First-principles data

* amorphous Ga-Zn-O with Ga:Zn = 5:1, Ga atom (neighbours O at 1.85, 1.86, 1.91 and 1.92 Å; nearest metal Ga at 3.18 Å; 2.85 Å from the defect) at an O vacancy (charge +2; the missing O was bonded to 2 Ga and 1 Zn; nearest metals Ga at 2.0 Å, Zn at 2.4 Å, Ga at 2.9 Å, Ga at 3.0 Å and Ga at 3.1 Å): LAK on r²SCAN geometries (remark: such values missed their lab check; a learned potential made the glass; includes a lasting rearrangement of the glass) ⁷¹Ga quadrupolar coupling constant C_Q 27.8 MHz, η (EFG) 0.16
* H-covered InP(001)-2×2, reaction Mg(C5H5)2(g) + H* → MgC5H5* + C5H6(g) (exchange with a surface group; the molecule's C atom bonds to the surface group's H atom, and the rest of the molecule stays on the surface) at a surface P atom, one H on each dimer, 1.39 nm² cell: r²SCAN+rVV10 (remark: not checked against measurements) adsorption energy prior to reaction, negative for binding -0.91 eV, reaction energy after desorption of the gaseous product, relative to the separated reactants 0.15 eV, reaction energy from separated reactants to adsorbed products, before desorption -0.36 eV, desorption energy E_des (gaseous product) 0.51 eV